Calculated properties

Formula  System  Theory  Remark  Nearest surface Rh distance from adsorbate O [angstrom]  d_O–H of the adsorbed species [angstrom]
OH adsorbed on Rh(211) precovered with 1.7 hfac per nm²  1.78 nm² cell, hfac: hexafluoroacetylacetonate  rev-vdW-DF2  the layer has a lower arrangement that the search missed; the search may have missed a lower arrangement of the layer  2.06  0.98